Fe6CoRhPt in P-3m1 / r²SCAN / bulk modulus 199 GPa
Hf8C2N3 in C2/m / r²SCAN / bulk modulus 201 GPa
La15Ge9O in P63mc / r²SCAN / bulk modulus 54 GPa
Ti2RuO6 in P2_1/c / r2SCAN+U / bulk modulus 242 GPa
FeNi4Ga6 in Immm / r²SCAN / bulk modulus 149 GPa
Li2Zn6FeGaO8(CO3)2 in Pc / r2SCAN+U / bulk modulus 110 GPa
Ca2Cu3Mn3Ti2Tc6O24 in P2 / r2SCAN+U / bulk modulus 213 GPa
Fe2Rh3Al5 in P4/mmm / r²SCAN / bulk modulus 166 GPa
TlCu3O4 in Fm-3m / r2SCAN+U / bulk modulus 141 GPa
MnPd4B in Cmmm / r²SCAN / bulk modulus 149 GPa
BaNiTeO6 in P312 / r2SCAN+U / bulk modulus 106 GPa
V2O5 (divanadium pentoxide) in P2_1/m, no spin / r2SCAN+rVV10 / bulk modulus 53 GPa; vs experiment: V2O5 (Pmmn): bulk modulus = 50 GPa